Calculated properties

With r2SCAN, we obtain for WTaSe4 [P-6m2] (remark: doubtful: it includes the strain energy of another functional's geometry) a heat of formation of -0.7 eV/atom.

Calculations on Ge2SSe [Pmn2_1] with LDA (remark: doubtful: it includes the strain energy of another functional's geometry) yield a heat of formation of -0.3 eV/atom.